We ran r²SCAN on an H atom (neighbours Zn at 1.66 Å (which has 3 O), In at 2.03 Å (5 O), In at 2.44 Å (5 O); nearest O at 2.71 and 2.76 Å) at an O vacancy holding two H (charge +2; as one H on metal and a hydroxyl; the missing O was bonded to 3 In and 1 Zn; nearest metals Zn at 1.8 Å, In at 2.2 Å, In at 2.3 Å, In at 2.8 Å and In at 3.0 Å) in a-In-Zn-O (cation ratio In:Zn = 1:1) (remark: such values missed their lab check, which had only other elements; a learned potential made the glass; the sign means little, as η is near 1) and found that its quadrupole coupling C_Q of ²H is 0.041 MHz and its field-gradient asymmetry η is 0.88.

When an H atom (neighbours In at 1.87 Å (which has 4 O), In at 1.87 Å (5 O); nearest O at 2.61 and 2.71 Å) at an O vacancy holding two H (charge 0; as two H on metals; the missing O was bonded to 2 In and 1 Ga; nearest metals In at 1.8 Å, In at 2.1 Å, Ga at 2.9 Å, In at 3.2 Å and In at 3.5 Å) in amorphous In-Ga-Zn oxide (In:Ga:Zn = 10:1:1) is calculated with r²SCAN (remark: such values missed their lab check, which had only other elements; a learned potential made the glass), the quadrupole coupling C_Q of ²H is 0.072 MHz and the field-gradient asymmetry η is 0.08.

When an H atom (of a hydroxyl; nearest O at 0.967 and 2.47 Å; its O has In at 2.20 Å (which has 6 O), In at 2.21 Å (6 O), In at 2.38 Å (5 O)) at interstitial H (charge +1; as a hydroxyl; nearest metals In at 2.6 Å, In at 2.7 Å, In at 2.7 Å, In at 3.0 Å and In at 3.1 Å) in amorphous In-Ga-Zn oxide (In:Ga:Zn = 4:1:1) is calculated with r²SCAN (remark: such values missed their lab check, which had only other elements; a learned potential made the glass), the quadrupole coupling C_Q of ²H is 0.300 MHz and the field-gradient asymmetry η is 0.03.

When an H atom (neighbours Zn at 1.68 Å (which has 4 O), In at 1.89 Å (5 O); nearest O at 2.40 and 2.60 Å) at interstitial H (charge -1; as H on metal; nearest metals Zn at 1.7 Å, In at 1.9 Å, Zn at 2.6 Å, In at 3.2 Å and In at 3.3 Å) in a-InGaZnO (In:Ga:Zn = 5:1:3) is calculated with HSE06 on r2SCAN geometries (remark: such values missed their lab check, which had only other elements; a learned potential made the glass; usually not the lowest form at this charge; includes a lasting rearrangement of the glass), the quadrupole coupling C_Q of ²H is 0.066 MHz and the field-gradient asymmetry η is 0.28.